First-principles data

Q: What does LAK on r2SCAN geometries give for an O atom (bonded to 1 In and 2 Ga; 3.31 Å from the defect) at an O vacancy holding one H (charge -1; as H on metal; the missing O was bonded to 2 In, 1 Ga and 1 Zn; nearest metals In at 1.7 Å, Zn at 2.2 Å, Ga at 2.3 Å, In at 3.1 Å and Ga at 3.4 Å) in amorphous In-Ga-Zn oxide (In:Ga:Zn = 2:3:1) (remark: such values missed their lab check; a learned potential made the glass; it may ionize in a larger cell; metals trap two of the electrons, and in HSE06 such forms are almost never as stable as charge +1)?
A: The oxygen-17 quadrupolar coupling C_Q is 5.39 MHz.

Q: What does HSE06 on r2SCAN geometries give for an O atom (bonded to 1 Ga and 3 Zn; 3.92 Å from the defect) at interstitial H (charge +1; as a hydroxyl; nearest metals Ga at 2.3 Å, In at 2.5 Å, Zn at 2.5 Å, In at 2.8 Å and In at 3.4 Å) in amorphous-phase InGaZnO4 (remark: such values missed their lab check; a learned potential made the glass; includes a lasting rearrangement of the glass)?
A: The oxygen-17 quadrupolar coupling C_Q is -2.80 MHz.

Task: estimate the LAK on r2SCAN geometries result for an O atom (bonded to 3 In and 1 Ga at 1.88 to 2.61 Å) in amorphous mixed oxide of indium, gallium and zinc in the atomic proportions 4:1:1 (quenched, defect-free, sample ID 6) (remark: such values missed their lab check; a learned potential made the glass; the sign means little, as η is near 1).
Answer: oxygen-17 quadrupolar coupling C_Q 1.82 MHz

Task: estimate the LAK on r2SCAN geometries result for an O atom (bonded to 1 Ga and 3 Zn; 3.93 Å from the defect) at an O vacancy with one H 2.8 Å away (charge -1; as H on metal; the missing O was bonded to 3 Ga; the metals nearest to the vacant site are Ga at 1.5 Å, Ga at 1.6 Å, Ga at 2.5 Å, Zn at 3.3 Å and Zn at 3.7 Å) in a-GaZnO (Ga:Zn = 1:2) (remark: such values missed their lab check; a learned potential made the glass; metals trap two of the electrons, and in HSE06 such forms are almost never as stable as charge +1).
Answer: oxygen-17 quadrupolar coupling C_Q -2.33 MHz

Task: estimate the r2SCAN with semicore states result for an O atom (bonded to 2 In and 1 Ga at 1.85 to 2.20 Å) in amorphous mixed oxide of indium, gallium and zinc in the atomic proportions 3:2:1 (quenched, defect-free, sample ID 7) (remark: such values missed their lab check; a learned potential made the glass).
Answer: oxygen-17 quadrupolar coupling C_Q -3.81 MHz

Task: estimate the DFT-r2SCAN result for an O atom (neighbours Ga at 1.86 Å (which has 4 O), Zn at 2.08 Å (4 O), In at 2.15 Å (6 O), In at 2.42 Å (6 O); 2.62 Å from the defect) at an O vacancy holding one H (charge +1; as H on metal; the missing O was bonded to 1 In and 2 Ga; nearest metals Ga at 1.8 Å, In at 2.3 Å, Zn at 2.8 Å, Zn at 2.8 Å and Zn at 3.1 Å) in amorphous mixed oxide of indium, gallium and zinc in the atomic proportions 1:2:1 (remark: such values missed their lab check; a learned potential made the glass; the sign means little, as η is near 1).
Answer: oxygen-17 quadrupolar coupling C_Q -2.97 MHz and quadrupolar asymmetry 0.94

Task: estimate the LAK on r2SCAN geometries result for an O atom (bonded to 2 Ga and 1 Zn; 2.40 Å from the defect) at an O vacancy holding one H (charge -1; as H on metal; the missing O was bonded to 3 Ga and 1 Zn; nearest metals Ga at 1.6 Å, Ga at 1.7 Å, Ga at 2.3 Å, Zn at 2.6 Å and Ga at 3.4 Å) in a-GaZnO (Ga:Zn = 5:1) (remark: such values missed their lab check; a learned potential made the glass; metals trap two of the electrons).
Answer: oxygen-17 quadrupolar coupling C_Q 4.46 MHz

Q: What does LAK on r2SCAN geometries give for an O atom (bonded to 4 In; to 3 In without the defect; 2.60 Å from the defect) at an O vacancy holding one H (charge -1; as H on metal; the missing O was bonded to 2 In and 1 Ga; nearest metals Ga at 1.6 Å, In at 1.9 Å, In at 2.4 Å, In at 3.1 Å and Ga at 3.1 Å) in a-InGaO (In:Ga = 2:1) (remark: such values missed their lab check; a learned potential made the glass; metals trap two of the electrons, and in HSE06 such forms are almost never as stable as charge +1)?
A: The oxygen-17 quadrupolar coupling C_Q is 4.72 MHz.

Task: estimate the DFT-r2SCAN result for an O atom (bonded to 3 Ga; to 1 In and 3 Ga without the defect; 1.94 Å from the defect) at an O vacancy (charge 0; the missing O was bonded to 3 Ga; nearest metals Ga at 1.4 Å, Ga at 1.9 Å, Ga at 2.3 Å, In at 3.4 Å and Ga at 3.7 Å) in a-InGaO (In:Ga = 1:1) (remark: such values missed their lab check; a learned potential made the glass).
Answer: oxygen-17 quadrupolar coupling C_Q 5.11 MHz and quadrupolar asymmetry 0.56

Q: What does LAK on r2SCAN geometries give for an O atom (bonded to 4 Zn; 2.92 Å from the defect) at interstitial H (charge -1; as a hydroxyl; nearest metals Zn at 2.3 Å, Zn at 2.5 Å, Zn at 2.5 Å, Zn at 2.6 Å and Ga at 2.9 Å) in amorphous In-Ga-Zn oxide (In:Ga:Zn = 1:1:4) (remark: such values missed their lab check; a learned potential made the glass; it may ionize in a larger cell; metals trap two of the electrons, and in HSE06 such forms are almost never as stable as charge +1; includes a lasting rearrangement of the glass)?
A: The oxygen-17 quadrupolar coupling C_Q is -1.72 MHz.

Q: What does LAK on r2SCAN geometries give for an O atom (bonded to 1 In and 2 Ga; 3.48 Å from the defect) at interstitial H (charge +1; as a hydroxyl; nearest metals Ga at 2.5 Å, Ga at 2.7 Å, Ga at 2.7 Å, In at 2.7 Å and Ga at 3.3 Å) in a-InGaO (In:Ga = 1:2) (remark: such values missed their lab check; a learned potential made the glass)?
A: The oxygen-17 quadrupolar coupling C_Q is 4.88 MHz.

Q: What does HSE06 on r2SCAN geometries give for an O atom (bonded to 1 In and 3 Zn; 3.86 Å from the defect) at interstitial H (charge -1; as a hydroxyl; nearest metals Zn at 2.2 Å, Zn at 2.2 Å, Zn at 2.6 Å, In at 2.7 Å and In at 2.9 Å) in amorphous In-Zn oxide (In:Zn = 1:2) (remark: such values missed their lab check; a learned potential made the glass; it may ionize in a larger cell; metals trap two of the electrons, and in HSE06 such forms are almost never as stable as charge +1)?
A: The oxygen-17 quadrupolar coupling C_Q is -1.46 MHz.

Q: What does HSE06 on r2SCAN geometries give for an O atom (neighbours Zn at 2.03 Å (which has 4 O), In at 2.10 Å (5 O), Zn at 2.17 Å (5 O), In at 2.17 Å (6 O); 3.36 Å from the defect) at an O vacancy (charge 0; the missing O was bonded to 2 In and 2 Zn; nearest metals Zn at 1.4 Å, In at 1.8 Å, Zn at 1.9 Å, In at 2.5 Å and In at 3.5 Å) in amorphous mixed oxide of indium, gallium and zinc in the atomic proportions 2:1:3 (remark: such values missed their lab check; a learned potential made the glass)?
A: The oxygen-17 quadrupolar coupling C_Q is 2.10 MHz and the quadrupolar asymmetry is 0.57.

Q: What does DFT-r2SCAN give for an O atom (bonded to 4 In; 2.80 Å from the defect) at an O vacancy holding one H (charge +1; as H on metal; the missing O was bonded to 2 In and 1 Zn; nearest metals Zn at 1.9 Å, In at 2.2 Å, In at 2.5 Å, Zn at 3.2 Å and In at 3.2 Å) in a-InZnO (In:Zn = 5:1) (remark: such values missed their lab check; a learned potential made the glass)?
A: The oxygen-17 quadrupolar coupling C_Q is 2.42 MHz and the quadrupolar asymmetry is 0.57.

Q: What does DFT-r2SCAN give for an O atom (neighbours Ga at 1.81 Å (which has 4 O), Ga at 1.81 Å (4 O); 2.63 Å from the defect) at an O vacancy with one H 3.4 Å away (charge +1; as H on metal; the missing O was bonded to 2 Ga and 1 Zn; the metals nearest to the vacant site are Ga at 1.7 Å, Ga at 2.0 Å, Zn at 2.1 Å, Ga at 3.3 Å and Zn at 3.4 Å) in a-GaZnO (Ga:Zn = 2:1) (remark: such values missed their lab check; a learned potential made the glass; the sign means little, as η is near 1)?
A: The oxygen-17 quadrupolar coupling C_Q is -5.00 MHz and the quadrupolar asymmetry is 0.93.

Q: What does HSE06 on r2SCAN geometries give for an O atom (bonded to 3 In and 1 Zn; 3.93 Å from the defect) at an O vacancy with one H 3.6 Å away (charge -1; as H on metal; the missing O was bonded to 1 In and 3 Zn; the metals nearest to the vacant site are In at 2.0 Å, Zn at 2.1 Å, In at 2.4 Å, In at 2.6 Å and Zn at 3.1 Å) in amorphous In-Zn oxide (In:Zn = 1:1) (remark: such values missed their lab check; a learned potential made the glass; it may ionize in a larger cell; metals trap two of the electrons, and in HSE06 such forms are almost never as stable as charge +1)?
A: The oxygen-17 quadrupolar coupling C_Q is -1.95 MHz.

Task: estimate the HSE06 on r2SCAN geometries result for an O atom (bonded to 1 Ga and 2 Zn; 3.07 Å from the defect) at an O vacancy (charge 0; the missing O was bonded to 2 Ga and 1 Zn; nearest metals Ga at 1.5 Å, Ga at 1.5 Å, Zn at 2.0 Å, Ga at 2.9 Å and Zn at 3.5 Å) in amorphous In-Ga-Zn oxide (In:Ga:Zn = 1:3:2) (remark: such values missed their lab check; a learned potential made the glass).
Answer: oxygen-17 quadrupolar coupling C_Q 4.67 MHz

Task: estimate the LAK on r2SCAN geometries result for an O atom (bonded to 2 In and 1 Ga at 1.80 to 2.18 Å) in a-InGaO (In:Ga = 1:5) (quenched, defect-free, sample ID 8) (remark: such values missed their lab check; a learned potential made the glass).
Answer: oxygen-17 quadrupolar coupling C_Q 3.56 MHz

Task: estimate the r2SCAN with semicore states result for an O atom (bonded to 2 In, 1 Ga and 1 Zn at 1.91 to 2.41 Å) in amorphous mixed oxide of indium, gallium and zinc in the atomic proportions 2:1:1 (quenched, defect-free, sample ID 8) (remark: such values missed their lab check; a learned potential made the glass).
Answer: oxygen-17 quadrupolar coupling C_Q -1.92 MHz

Task: estimate the LAK on r2SCAN geometries result for an O atom (bonded to 2 Ga and 1 Zn at 1.81 to 1.95 Å) in amorphous mixed oxide of indium, gallium and zinc in the atomic proportions 5:1:6 (quenched, defect-free, sample ID 7) (remark: such values missed their lab check; a learned potential made the glass).
Answer: oxygen-17 quadrupolar coupling C_Q 4.99 MHz

Q: What does HSE06 on r2SCAN geometries give for an O atom (bonded to 2 In and 1 Ga; 3.60 Å from the defect) at interstitial H (charge -1; as a hydroxyl; nearest metals Ga at 2.4 Å, Ga at 2.5 Å, In at 2.5 Å, Ga at 3.3 Å and Ga at 3.5 Å) in amorphous mixed oxide of indium, gallium and zinc in the atomic proportions 1:4:1 (remark: such values missed their lab check; a learned potential made the glass; the structure isn't a minimum in HSE06; metals trap two of the electrons, and in HSE06 such forms are almost never as stable as charge +1; includes a lasting rearrangement of the glass)?
A: The oxygen-17 quadrupolar coupling C_Q is 5.52 MHz.

Task: estimate the r2SCAN with semicore states result for an O atom (bonded to 1 In, 1 Ga and 1 Zn at 1.82 to 2.17 Å) (the lower in coupling of 2 such) in amorphous mixed oxide of indium, gallium and zinc in the atomic proportions 5:1:3 (quenched, defect-free, sample ID 6) (remark: such values missed their lab check; a learned potential made the glass).
Answer: oxygen-17 quadrupolar coupling C_Q 5.43 MHz

Task: estimate the LAK on r2SCAN geometries result for an O atom (bonded to 2 In and 1 Zn; 3.70 Å from the defect) at an O vacancy (charge +2; the missing O was bonded to 4 In; nearest metals In at 2.3 Å, In at 2.5 Å, In at 2.6 Å, Zn at 3.2 Å and In at 3.4 Å) in amorphous mixed oxide of indium, gallium and zinc in the atomic proportions 4:2:3 (remark: such values missed their lab check; a learned potential made the glass).
Answer: oxygen-17 quadrupolar coupling C_Q 4.56 MHz

Q: What does r2SCAN with semicore states give for an O atom (bonded to 2 In and 2 Zn at 2.01 to 2.16 Å) in a-InZnO (In:Zn = 1:3) (quenched, defect-free, sample ID 7) (remark: such values missed their lab check; a learned potential made the glass)?
A: The oxygen-17 quadrupolar coupling C_Q is -3.48 MHz.

Task: estimate the DFT-r2SCAN result for an O atom (bonded to 2 In and 2 Zn; 3.22 Å from the defect) (the higher in coupling of 2 such) at an O vacancy holding two H (charge 0; as two H on metals; the missing O was bonded to 2 In and 1 Zn; nearest metals Zn at 2.0 Å, In at 2.1 Å, Zn at 2.9 Å, In at 3.1 Å and Zn at 3.4 Å) in amorphous mixed oxide of indium, gallium and zinc in the atomic proportions 2:1:2 (remark: such values missed their lab check; a learned potential made the glass; includes a lasting rearrangement of the glass).
Answer: oxygen-17 quadrupolar coupling C_Q 3.73 MHz and quadrupolar asymmetry 0.69

Q: What does r2SCAN with semicore states give for an O atom (bonded to 4 In at 2.13 to 2.32 Å) in amorphous mixed oxide of indium, gallium and zinc in the atomic proportions 10:1:1 (quenched, defect-free, sample ID 5) (remark: such values missed their lab check; a learned potential made the glass)?
A: The oxygen-17 quadrupolar coupling C_Q is -0.81 MHz.

Q: What does DFT-r2SCAN give for an O atom (bonded to 1 In and 3 Zn; 2.74 Å from the defect) at an O vacancy holding one H (charge +1; as H on metal; the missing O was bonded to 1 In and 2 Zn; nearest metals Zn at 1.9 Å, In at 1.9 Å, Zn at 2.4 Å, In at 3.4 Å and In at 3.5 Å) in a-InZnO (In:Zn = 2:1) (remark: such values missed their lab check; a learned potential made the glass)?
A: The oxygen-17 quadrupolar coupling C_Q is 3.89 MHz and the quadrupolar asymmetry is 0.59.

Q: What does DFT-r2SCAN give for an O atom (of a hydroxyl; neighbours In at 2.10 Å (which has 5 O), In at 2.27 Å (6 O); H at 0.981 Å; 0.98 Å from the defect) at interstitial H (charge +1; as a hydroxyl; nearest metals In at 2.6 Å, In at 2.6 Å, In at 2.6 Å, In at 2.7 Å and In at 2.8 Å) in amorphous-phase In2O3 (remark: such values missed their lab check; a learned potential made the glass)?
A: The oxygen-17 quadrupolar coupling C_Q is -5.41 MHz and the quadrupolar asymmetry is 0.47.

Q: What does DFT-r2SCAN give for an O atom (bonded to 1 In and 2 Ga; 3.85 Å from the defect) at an O vacancy (charge +2; the missing O was bonded to 1 Ga and 3 Zn; nearest metals Zn at 2.2 Å, Ga at 2.3 Å, Zn at 2.5 Å, Zn at 2.6 Å and Ga at 3.1 Å) in amorphous mixed oxide of indium, gallium and zinc in the atomic proportions 1:3:6 (remark: such values missed their lab check; a learned potential made the glass; includes a lasting rearrangement of the glass)?
A: The oxygen-17 quadrupolar coupling C_Q is 4.86 MHz and the quadrupolar asymmetry is 0.33.

Task: estimate the LAK on r2SCAN geometries result for an O atom (bonded to 1 In, 1 Ga and 1 Zn at 1.78 to 2.10 Å) in amorphous In-Ga-Zn oxide (In:Ga:Zn = 3:1:1) (defect-free, quenched sample 6) (remark: such values missed their lab check; a learned potential made the glass).
Answer: oxygen-17 quadrupolar coupling C_Q 4.51 MHz